crystal, space group, system, theory, remark, highest phonon wavenumber at q = 0 (without LO–TO splitting) [cm-1]
Cs3Au2I, Immm, on the lattice of Cs3Au2Br, DFT (PBEsol), without LO-TO splitting, 103
monoclinic GaB4As5, Cm, -, r2SCAN meta-GGA, without LO-TO splitting, 666
Be2HgZnS4, Cm, -, SevenNet-l3i5 (machine-learned potential), without LO-TO splitting, 553
Sn2SiGeO8, I-4m2, -, DFT-LDA, without LO-TO splitting, 966
orthorhombic Rh2CdPb3, Fmmm, -, PET-MAD-S 1.6 (machine-learned potential), without LO-TO splitting, 168
orthorhombic SrCaRh4Sn4, Cmmm, uniaxially strained by -1.5% along [001], DFT (PBEsol), without LO-TO splitting, 238
Mg2Cd2ZnTe5, R3m, -, DFT (PBEsol), without LO-TO splitting, 276
Lu6NbO12, R-3, -, r2SCAN meta-GGA, without LO-TO splitting, 757